According to PBE0-D3(BJ)//ωB97X-D3(BJ), the gas-phase ligand exchange Pt(CH3)2(cod) + Si2H6 → PtH(CH3)(cod) + CH3SiH2SiH3 (cod: 1,5-cyclooctadiene) (remark: not checked against measurements) has a Δ$_{r}$H(298 K) of -35.9 kJ mol⁻¹.
According to RPBE//rev-vdW-DF2, the reaction SiF(CH3)3* → Si(CH3)3* + F* on Ru(0001) (remark: a lower path, on which other bonds change too, may exist; only an estimate, as no saddle converged; the reactant is unbound in this method, so this means little) has a transition-state energy relative to the adsorbed reactant of 1.75 eV.
According to vdW-DF2, butanal adsorbed on TiN(111), with a full layer of NH in the places of the next N (intact molecule, surface coverage 1.08 nm^-2) (remark: not checked against measurements; an idealized termination) has an adsorption energy E$_{ads}$ (negative = exothermic) of -0.46 eV.
According to r²SCAN-D4//ωB97X-D3(BJ), the gas-phase dissociative ionization e⁻ + Hf(OiPr)3 → Hf(OiPr)2⁺ + OiPr + 2 e⁻ (remark: not checked against measurements) has a 0 K thermochemical threshold energy of 10.80 eV.
At the transition-state theory on rev-vdW-DF2//r²SCAN+rVV10 level, the reaction O-H* + Hf(NMe2)4 → O-Hf(NMe2)3* + HNMe2 (Hf(NMe2)4 = tetrakis(dimethylamido)hafnium) at a full inhibitor layer of trimethoxy(propyl)silane (bound by Si(nPr)(OMe)3 + H* → SiC5H13O2* + CH4O; 2.8 per nm²) on amorphous SiO$_{2}$ surface bearing 4.1 OH groups per nm² (1.45 nm² slab cell, gas phase at 10 Pa) (remark: not checked against measurements; from a constrained structure, not a true saddle; one patch of a glass that a learned potential made; the slab has a lower form; with estimated vibrations) shows an Arrhenius activation energy for reaction from the adsorbed state (250 °C) of 2.72 eV, a log10 of the surface reaction rate constant relative to the adsorbed state, k in s⁻¹, T = 250 °C of -16.3 and a log10 of the reaction probability at 250 °C of -30.4.
According to HSE06 on r²SCAN geometries, a Zn atom (neighbours O at 1.93, 1.94 and 2.06 Å; nearest metal Zn at 2.86 Å; 1.97 Å from the defect) at an O vacancy (charge +1; the missing O was bonded to 1 Ga and 2 Zn; nearest metals Ga at 1.8 Å, Zn at 2.0 Å, Zn at 2.2 Å, Zn at 3.0 Å and Ga at 3.6 Å) in low-density amorphous structure of InGaZnO$_{4}$ at 5.24 grams per cubic centimetre (remark: not checked against measurements; a learned potential made the glass; the isotropic part lacks core polarization; this form is never the stable one in HSE06) has an isotropic ⁶⁷Zn hyperfine coupling constant of 134 MHz, a ⁶⁷Zn hyperfine coupling A$_{xx}$ (smallest-magnitude principal value) of 126 MHz, a principal ⁶⁷Zn HFCC (middle in magnitude) of 129 MHz and a largest-magnitude principal value of the ⁶⁷Zn hyperfine tensor of 146 MHz.
According to r²SCAN on r²SCAN+rVV10 geometries, an O atom (bonded to C and Al, and to Rh of the surface) of intact adsorbed AlMe2(OiPr) on bare (111)-oriented rhodium surface (surface coverage 1.01 nm⁻²) (remark: partly dissociated, with a bond stretched by over 18%; at best metastable, as a reacted form is lower) has a ground-state partial charge on O from Bader analysis of -1.30 e, a final-state Bader charge of O, including the core-hole charge of -0.80 e and a Bader electron gain ΔN of the adsorbate in response to core ionization (overestimates the transferred charge) of 0.50.
According to r²SCAN+rVV10, a free-standing (101) film of 8 cation layers cut from polar orthorhombic (Pca21) ZrO2 (polar axis c, at +3% biaxial strain, bare) (remark: not checked against measurements; it may have no barrier to the lower form; only metastable) has an E$_{vac}$(P+ face) − E$_{vac}$(P− face) of -0.89 eV.
At the rev-vdW-DF2 level, the MoO$_{3}$ adsorbate on Mo(111) (remark: this method missed its lab check on binding energies) shows an adsorption Gibbs free energy ΔG$_{ads}$(T, p) at T = 200 °C and p = 10 Pa, harmonic approximation of -6.31 eV, an adsorption Gibbs free energy ΔG$_{ads}$(T, p) at T = 300 °C and p = 10 Pa, harmonic approximation of -6.02 eV and an adsorption Gibbs free energy ΔG$_{ads}$(T, p) at T = 400 °C and p = 10 Pa, harmonic approximation of -5.74 eV.
At the ωB97M-V//r²SCAN+rVV10 level, H2O adsorbed on a full inhibitor layer of butanethiol (bound by BuSH + OH* → C4H9S* + H2O; 3.3 per nm²) on amorphous HfO$_{2}$ surface bearing 6.7 OH groups per nm² (1.19 nm² of surface per supercell) (remark: r2SCAN+rVV10 missed its lab check on layers' densities and losses; one patch of a glass that a learned potential made) shows an energy change on adsorption of the intact molecule (negative if bound) of -0.69 eV.
According to transition-state theory on ωB97M-V//PBE0-D3(BJ), the gas-phase reaction SnMe3(NHtBu) → SnMe3(NH2) + Me2C=CH2 (remark: not checked against measurements) has a log10[k∞(200 °C)/s⁻¹] of -16.3, a log10[k∞(300 °C)/s⁻¹] of -11.1 and a log10[k∞(400 °C)/s⁻¹] of -7.5.
According to rev-vdW-DF2, the cyclo[C(CF$_{3}$)CHC(CF$_{3}$)OSiO] surface species on iridium (211) has a shortest C-Ir distance (adsorbate C, surface Ir) of 2.10 Å, a shortest Si-Ir distance (adsorbate Si, surface Ir) of 2.29 Å, a longest F–C bond in the adsorbed species of 1.36 Å, a maximum C-C bond length within the adsorbate of 1.53 Å, a C–O bond distance in the adsorbate of 1.39 Å and an O–Si bond distance in the adsorbate of 1.70 Å.
According to LC-ωPBE-D3(BJ)/SMD//B3LYP-D4, the Ge–H cleavage reaction of Ge(OH)$_{3}$-H with HF$_{2}$⁻ in water (associative pathway, 3 additional explicit waters, etchant concentration 1 mol/L) (remark: this method missed its lab check; the change with temperature is unreliable; ωB97M-V's barriers for Ge and SiGe are far above those from measured etch rates) has a log₁₀(k$_{TST}$/s⁻¹) per bond (80 °C, [etchant] = 1 M) of -6.7.
At the GGA-PBEsol level, a single ruthenium adatom on Cu(100) whose surface layer is a quarter Pd (remark: not checked against measurements; the added element's arrangement is assumed) shows an E$_{d}$ (hopping, easiest direction) of 0.984 eV and a surface exchange barrier of 0.636 eV.
According to r²SCAN on r²SCAN+rVV10 geometries, the reaction B-N + H2 → B-H + H-N of one molecule with one B-N bond in amorphous SiBCN (hydrogen content 8 at.%, cell composition Si$_{28}$B$_{24}$N$_{54}$C$_{8}$H$_{10}$) (mean value for 3 representative bonds) (remark: the same calculation in r2SCAN+rVV10 missed its lab check on reaction energies; the glass is a bond-switching model; this glass's gap and easiest reactions may be those of defects; at some sites the attacked bond doesn't fully break) has an energy of the product minus that of the free molecule plus the empty glass of 0.30 eV.
According to r²SCAN+rVV10, a wurtzite Al$_{0.67}$Sc$_{0.33}$N(0001) film sandwiched between N-terminated ZrN(111) electrodes under short-circuit conditions (film thickness 8 cation planes, less abundant cation ordered in zigzag chains, rock-salt-structured ZrN strained in-plane to match the film, atomically sharp interfaces, single-domain state) (remark: not checked against measurements) has a lower principal value of the electrode's lattice-mismatch strain when fitted to the film (positive if stretched) of 0.5 % and a maximum in-plane principal strain applied to the electrode to match the film (positive for tension) of 1.0 %.